Simulation summary

Mo(C6H6)(CO)3* → Mo(C6H6)(CO)2* + CO* on Mo(110) precovered with 11.4 O atoms/nm² (1.75 nm² cell) was studied in RPBE//rev-vdW-DF2 (remark: the layer rearranges into a higher form than its reference, and a lower one may exist; the layer has a lower arrangement that the search missed), where its reverse activation barrier from the separately adsorbed products equals 1.33 eV.